Simulation summary

| Compound | Space group | Case | Theory | Remark | Result |
|---|---|---|---|---|---|
| NO* + * → N* + O* on Rh(211), with * a surface site | - | - | rev-vdW-DF2 | this method missed its lab check | activation barrier from the adsorbed reactant 0.57 eV |
| (2×2)-O/Ru(0001) (0.25 ML, hcp hollow) | - | surface Ru atom (bonded to O, H and 9 Ru; 1.2 Å below the adsorbate-free surface's top heavy atom; one of 3 alike) beside intact adsorbed SiH(NMe2)3, coverage 0.99 × 10¹⁴ cm⁻² | r²SCAN+rVV10 | at best metastable, as a reacted form is lower | bond length Ru-O 2.02 Å; bond length Ru-H 2.03 Å; shortest bond length Ru-Ru 2.58 Å; longest bond length Ru-Ru 2.83 Å |
| cubic Cu | Fm-3m, No. 225 | (110) equi-biaxial tensile straining with free Poisson relaxation perpendicular to the plane | DFT (r2SCAN) | - | mean in-plane true stress (at 0.8% biaxial strain) 2.23 GPa; mean in-plane true stress (at 2% biaxial strain) 5.37 GPa; mean in-plane true stress (at 4% biaxial strain) 10.0 GPa; mean in-plane true stress (at 6% biaxial strain) 14.0 GPa |
| diamond cubic Si | Fd-3m | Al on Si's site next to interstitial C, charge -1, atom: Al with 5 Si at 2.43 to 3.09 Å, part of the defect | PBEsol ΔSCF on r²SCAN geometries | such values missed their lab check, which had only other elements; one k-point can split like atoms by about 0.3 eV | core-level Al 2p binding-energy shift (relative to Al on Si's site at charge -1) 0.73 eV |
| Pt adatom on freestanding h-BN monolayer with a one-ring, six-atom pore, 6 rim atoms each bonded to one H | - | - | HSE06+rVV10 on r²SCAN+rVV10 geometries | the same calculation in r2SCAN+rVV10 missed its lab check; the highest hop lies on one face, not in the crossing | energy relative to the free atom (at the transition state for passing through) -1.10 eV; energy relative to an adatom on the pristine sheet (at the transition state for passing through) 0.45 eV |
| structurally rearranged NH2- and NH-functionalized amorphous Si3N4 that has adsorbed 3.4 HCl molecules per square nanometer | - | removal of one surface atom as NH3(g), 1.16 nm² slab cell | rev-vdW-DF2//r²SCAN+rVV10 | not checked against measurements; a rebuilt layer, which a real surface needn't reach; an upper bound; one patch of a glass that a learned potential made | removal energy (at the easiest site found, with any ligands taken from the surface) 0.76 eV |
| aqueous [Zr(C5H7O2)(OH)3(H2O)] | - | octahedral, singlet, ligand bound by 2 carbonyl O; ligand, in any protonation state: acetylacetonate | ωB97M-V/SMD//B3LYP-D4 with 12 explicit outer waters | - | total intrinsic atomic orbital charge on the outer waters -0.06 e |
| the gas-phase dissociation Si(O)HMe → SiHMe + O | - | - | r²SCAN-D4//ωB97X-D3(BJ) | not checked against measurements | bond dissociation energy at 0 K 6.63 eV |